We ran PBEsol on LuTaO₄ in I4₁/a (remark: doubtful: two programs disagree under PBEsol) and found that its effective mass of electrons is 1.92 m_0. We ran SCAN+rVV10 on In₃P₂As in P4̄m2 and found that its effective mass of electrons is 0.04 m_0. When ordered Lu₂S₂Te₀.₅Se₀.₅ in C2/m is calculated with LDA, the effective mass of electrons is 0.34 m_0. We ran N12 on CuCoS₂ in P2₁/m (remark: doubtful) and found that its effective mass of electrons is 0.44 m_0. We ran r2SCAN on MgZnSb₂O₇ in C2 and found that its effective mass of electrons is 0.32 m_0. We ran WC on NaLuAs2O6 in R3 and found that its effective mass of electrons is 0.69 m_0. We ran r2SCAN on Na4Ag2Br3Cl3 in Amm2 and found that its effective mass of electrons is 0.35 m_0. When Na₃HF₂ in P3̄m1 is calculated with PBEsol, the effective mass of electrons is 0.54 m_0. We ran PBEsol on ZnGa₂STeSe₂ in P1 and found that its effective mass of electrons is 0.14 m_0. When H₆O₂ICl in R3m is calculated with LDA (remark: doubtful: it relaxed to a cell whose proportions differ from the given one's by over 8%), the effective mass of electrons is 1.21 m_0. When In4GeP2S in I-42m is calculated with PBEsol (remark: doubtful: the gap is so narrow that the bands may be inverted), the effective mass of electrons is 0.02 m_0. We ran LDA on CdYAsSe in R3m and found that its effective mass of electrons is 0.16 m_0. When LaTlSSe in P6̄m2 is calculated with PBEsol, the effective mass of electrons is 1.00 m_0. We ran r2SCAN on Ag4TiTe4 in I-42m and found that its effective mass of electrons is 1.01 m_0. We ran vdW-DF3-opt2 on CsGaTe₂ in P1̄ and found that its effective mass of electrons is 0.50 m_0. When Cs₂AuBr in R3̄m is calculated with vdW-DF2, the effective mass of electrons is 0.41 m_0. We ran PBEsol on ordered In₀.₂₅Al₀.₇₅P₀.₅Sb₀.₅ in Cm and found that its effective mass of electrons is 0.23 m_0. We ran r2SCAN on LiLaRhSb in F4̄3m and found that its effective mass of electrons is 0.44 m_0. When Ca₂Mg₂PAsI₂ in P2/m is calculated with N12, the effective mass of electrons is 0.29 m_0. We ran HISS on ordered AlP₀.₆As₀.₂Sb₀.₂ in R3m and found that its effective mass of electrons is 0.32 m_0. When NaIrS2 in P-3m1 is calculated with WC, the effective mass of electrons is 0.37 m_0. When LiSr₂AgP₂ in P6̄m2 is calculated with AM05, the effective mass of electrons is 0.40 m_0. We ran r2SCAN on CdBiS₂I in C2/m and found that its effective mass of electrons is 0.34 m_0. When Rb₂NaRhI₄Br₂ in C2/m is calculated with r2SCAN+D3(BJ) (remark: doubtful), the effective mass of electrons is 0.90 m_0.